First-principles data

Ir on Cu's site in amorphous Cu50Zr50, mean over sites / r2SCAN (remark: a learned potential made the glass) / magnetic moment of Ir: 0.0 Bohr magnetons / minimum interatomic distance to Ir: 2.58 Å